DFT results

- Sr<sub>2</sub>CoFeO<sub>6</sub> (P4/mmm, #123): DFT (r2SCAN) density ρ 5.79 g/cm3, decomposition energy ΔE<sub>d</sub> (compound minus competing phases) 37 meV per atom, crystal binding energy relative to isolated atoms 5.13 eV per atom, total density of states (TDOS) at E<sub>F</sub> 0.26 per eV per atom
- C2HNBr3 (P-1): r²SCAN+D4 volume per atom 20.7 A^3/atom